Computed values

Within PET-MAD-S 1.6 (machine-learned potential), InBP₂ (space group P4̄m2, No. 115) is found to have a lowest optical phonon frequency at Γ (imaginary shown as negative) of 54.45 cm^-1.

Within PET-OMAD-S (machine-learned potential), Ga3AlAs4 (space group P-4m2) is found to have a lowest optical phonon frequency at Γ (imaginary shown as negative) of 63.52 cm^-1.